Computed values

tetragonal Os2 Si2 U1 in I4/mmm | r2SCAN meta-GGA | avg. Bader vol. (U) 19.4 Å³ | avg. Bader vol. (Os) 20.4 Å³ | avg. Bader vol. (Si) 11.6 Å³
rhombohedral As2 Si1 Zn1 in R3m | r2SCAN meta-GGA | avg. Bader vol. (Zn) 15.2 Å³ | avg. Bader vol. (Si) 16.0 Å³ | avg. Bader vol. (As) 27.9 Å³
orthorhombic TmVO₃ | r2SCAN+U | avg. Bader vol. (Tm) 11.8 Å³ | avg. Bader vol. (V) 7.6 Å³ | avg. Bader vol. (O) 11.7 Å³
Zr4CrBi2 in I4/mcm | r2SCAN meta-GGA | avg. Bader vol. (Zr) 17.9 Å³ | avg. Bader vol. (Cr) 20.3 Å³ | avg. Bader vol. (Bi) 39.1 Å³
Ba2MgPd2 in C2/m | r2SCAN meta-GGA | avg. Bader vol. (Ba) 30.8 Å³ | avg. Bader vol. (Mg) 9.7 Å³ | avg. Bader vol. (Pd) 37.3 Å³
tetragonal Ca1 Cu8 P4 in I4/m | r2SCAN meta-GGA | avg. Bader vol. (Ca) 15.5 Å³ | avg. Bader vol. (Cu) 11.7 Å³ | avg. Bader vol. (P) 20.1 Å³
monoclinic Cr5 Se8 in C2/m | r2SCAN meta-GGA | avg. Bader vol. (Cr) 10.6 Å³ | avg. Bader vol. (Se) 28.5 Å³
rhombohedral Cu17 La1 Mg1 in R3m | r2SCAN meta-GGA | avg. Bader vol. (La) 19.9 Å³ | avg. Bader vol. (Mg) 6.7 Å³ | avg. Bader vol. (Cu) 13.4 Å³
CePt2AlSi in P4/nmm | r2SCAN meta-GGA | avg. Bader vol. (Ce) 19.6 Å³ | avg. Bader vol. (Pt) 26.6 Å³ | avg. Bader vol. (Al) 7.3 Å³ | avg. Bader vol. (Si) 11.9 Å³
monoclinic Pt2 Si2 U1 in C2/m | r2SCAN meta-GGA | avg. Bader vol. (U) 20.2 Å³ | avg. Bader vol. (Pt) 20.5 Å³ | avg. Bader vol. (Si) 13.0 Å³
hexagonal Al3 Bi3 Y10 in P6̄2m | r2SCAN meta-GGA | avg. Bader vol. (Y) 20.7 Å³ | avg. Bader vol. (Al) 39.4 Å³ | avg. Bader vol. (Bi) 42.2 Å³
orthorhombic Ag4 Al1 La1 in Cmmm | r2SCAN meta-GGA | avg. Bader vol. (La) 23.6 Å³ | avg. Bader vol. (Ag) 21.5 Å³ | avg. Bader vol. (Al) 14.1 Å³
tetragonal Co1 Pt15 Zn4 in P4/mmm | r2SCAN meta-GGA | avg. Bader vol. (Co) 9.7 Å³ | avg. Bader vol. (Pt) 16.4 Å³ | avg. Bader vol. (Zn) 9.7 Å³
hexagonal Co3 Si1 Zr2 in P6₃/mmc | r2SCAN meta-GGA | avg. Bader vol. (Zr) 13.2 Å³ | avg. Bader vol. (Co) 13.7 Å³ | avg. Bader vol. (Si) 14.2 Å³
orthorhombic Ga6 Hf1 Mn6 in Imm2 | r2SCAN meta-GGA | avg. Bader vol. (Hf) 15.7 Å³ | avg. Bader vol. (Mn) 12.9 Å³ | avg. Bader vol. (Ga) 16.9 Å³
rhombohedral Ag9 Ca2 Sr1 in R3̄m | r2SCAN meta-GGA | avg. Bader vol. (Sr) 20.2 Å³ | avg. Bader vol. (Ca) 15.3 Å³ | avg. Bader vol. (Ag) 23.3 Å³
monoclinic C₈H₁₄Cu₂N₆O₅ in C2/c | r2SCAN+rVV10 | avg. Bader vol. (Cu) 11.4 Å³ | avg. Bader vol. (C) 6.6 Å³ | avg. Bader vol. (O) 17.3 Å³ | avg. Bader vol. (N) 13.6 Å³ | avg. Bader vol. (H) 4.6 Å³
triclinic Gd1 O4 Ru1 in P1̄ | r2SCAN meta-GGA | avg. Bader vol. (Gd) 14.2 Å³ | avg. Bader vol. (Ru) 9.9 Å³ | avg. Bader vol. (O) 12.4 Å³
tetragonal Ba7 Bi2 O2 Sb1 in I4/mmm | r2SCAN+rVV10 | avg. Bader vol. (Ba) 29.3 Å³ | avg. Bader vol. (Bi) 60.9 Å³ | avg. Bader vol. (Sb) 54.0 Å³ | avg. Bader vol. (O) 16.5 Å³
monoclinic Ag1 Hf1 O5 V1 in C2/c | r2SCAN meta-GGA | avg. Bader vol. (Ag) 20.3 Å³ | avg. Bader vol. (Hf) 10.0 Å³ | avg. Bader vol. (V) 7.5 Å³ | avg. Bader vol. (O) 15.2 Å³
Sc3Rh2Au in P4/mmm | r2SCAN meta-GGA | avg. Bader vol. (Sc) 10.4 Å³ | avg. Bader vol. (Rh) 23.9 Å³ | avg. Bader vol. (Au) 26.1 Å³
orthorhombic La3 Zn8 in Immm | r2SCAN meta-GGA | avg. Bader vol. (La) 24.3 Å³ | avg. Bader vol. (Zn) 20.7 Å³
orthorhombic Al1 Bi1 O3 in Pnma | r2SCAN meta-GGA | avg. Bader vol. (Bi) 15.6 Å³ | avg. Bader vol. (Al) 3.2 Å³ | avg. Bader vol. (O) 11.8 Å³
Mg6In2Al in P-62m | r2SCAN meta-GGA | avg. Bader vol. (Mg) 8.6 Å³ | avg. Bader vol. (In) 48.4 Å³ | avg. Bader vol. (Al) 48.3 Å³
hexagonal Bi2 Hf3 Ir1 Zr3 in P6̄2m | r2SCAN meta-GGA | avg. Bader vol. (Hf) 17.7 Å³ | avg. Bader vol. (Zr) 18.3 Å³ | avg. Bader vol. (Ir) 28.7 Å³ | avg. Bader vol. (Bi) 31.8 Å³
monoclinic Sb1 Se3 Te1 in P2₁/m | r2SCAN+rVV10 | avg. Bader vol. (Sb) 21.1 Å³ | avg. Bader vol. (Te) 30.2 Å³ | avg. Bader vol. (Se) 32.1 Å³
cubic Cs2 F6 Pd1 in Fm3̄m | r2SCAN meta-GGA | avg. Bader vol. (Cs) 34.8 Å³ | avg. Bader vol. (Pd) 10.2 Å³ | avg. Bader vol. (F) 15.8 Å³
orthorhombic Nd1 Sb2 in Cmce | r2SCAN+rVV10 | avg. Bader vol. (Nd) 21.3 Å³ | avg. Bader vol. (Sb) 33.2 Å³
trigonal Gd1 O8 P2 Rb3 in P3̄m1 | r2SCAN meta-GGA | avg. Bader vol. (Rb) 25.2 Å³ | avg. Bader vol. (Gd) 14.6 Å³ | avg. Bader vol. (P) 2.8 Å³ | avg. Bader vol. (O) 17.0 Å³
rhombohedral B1 Ba2 Ga1 Pd6 in R3̄m | r2SCAN meta-GGA | avg. Bader vol. (Ba) 24.3 Å³ | avg. Bader vol. (Pd) 20.5 Å³ | avg. Bader vol. (Ga) 16.4 Å³ | avg. Bader vol. (B) 7.3 Å³
orthorhombic Br4 Hg1 K2 in Pbam | r2SCAN+rVV10 | avg. Bader vol. (K) 21.1 Å³ | avg. Bader vol. (Hg) 22.5 Å³ | avg. Bader vol. (Br) 38.8 Å³
cubic Gd1 Pt2 in Fd3̄m | r2SCAN meta-GGA | avg. Bader vol. (Gd) 16.5 Å³ | avg. Bader vol. (Pt) 20.0 Å³